Simulation summary

We ran r2SCAN+rVV10 on HCOOH adsorbed on fluorinated rutile SnO2(110), with 4.7 terminal F and 4.7 bridging F per nm² (coverage 0.78 per nm², intact) and found that its sum of the net atomic Bader charges over the adsorbate is 0.12 e and its ΔE$_{vac}$ on adsorption is -0.83 eV. When SiH$_3$CH$_3$(ads) on Mo$_3$Si(110) with Si termination and a precoverage of 8.9 Si/nm² (1.35 nm² of surface per periodic cell) is calculated with rev-vdW-DF2, the Bader net charge Q$_{ads}$ is -0.03 e, the adsorption-induced work function change is -0.04 eV and the harmonic ν$_{max}$ of the adsorbate is 3018 cm-1. We ran r2SCAN+rVV10 on OH adsorbed on fluorinated hexagonal La2O3(0001), with 15.0 F per nm² (coverage 0.83 per nm², intact) (remark: one of several forms of this termination; the surface is metastable, as it has a lower form; a bond of the surface opens) and found that its sum of the net atomic Bader charges over the adsorbate is -0.72 e, its ΔE$_{vac}$ on adsorption is -0.36 eV and its adsorbate magnetic moment, Hirshfeld spin analysis, magnitude is 0.00 Bohr magnetons. When GaMe3 adsorbed on hydroxylated monoclinic ZrO2(-111), with 2.3 terminal OH, 2.3 bridging OH and 2.3 H2O per nm² (molecular adsorption, coverage 0.75 nm⁻²) is calculated with r2SCAN+rVV10 (remark: a bond of the surface opens), the sum of the net atomic Bader charges over the adsorbate is -0.05 e and the ΔE$_{vac}$ on adsorption is 0.21 eV.